Computed values

reaction NH* → H* + N* on Mo/N-terminated β-Mo2N(001) / RPBE//rev-vdW-DF2 / activation barrier from the adsorbed reactant 1.11 eV
reaction NH3* + O* → NH2* + OH* on the Co(0001) surface / r2SCAN+rVV10//rev-vdW-DF2 (remark: not checked against measurements) / reaction energy (each species adsorbed separately) -0.07 eV